formula & symmetry & system & method & proportion of lattice thermal conductivity due to interband phonon tunnelling at 300 K (Boltzmann transport, HSE06, modified mass for one element) [%] & 4ph share of the total scattering rate of heat-carrying phonons at 300 K (HSE06 phonon BTE, mass substitution on one element) [%] & κ$_{L}$-weighted median phonon MFP at 300 K (HSE06 BTE, one element's atomic mass modified) [nm] & a-axis lattice thermal conductivity at 300 K (BTE, HSE06, atomic mass of one element modified) [W/mK] & BTE-calculated LTC along the b axis at 300 K using the HSE06 hybrid functional with one element assigned a different mass [W/mK] & lattice thermal conductivity along the c axis at 300 K (BTE, HSE06) with the atomic mass of one element altered [W/mK] \\
\hline
CsPt2Se3 & R-3m & temperature: 300, mass of: Cs, mass: 39.1 & Boltzmann equation in the hybrid HSE06, with Cs's mass set to 39.1 & 3.84 & 11.8 & 38.0 & 3.81 & 3.81 & 0.48 \\
Sr2Zr7O16 & R-3 & temperature: 300, grain: 20, mass of: Sr, mass: 20.5 & Boltzmann equation in the hybrid HSE06, with Sr's mass set to 20.5 & 12.57 & 3.5 & 35.8 & 5.53 & 5.53 & 5.99 \\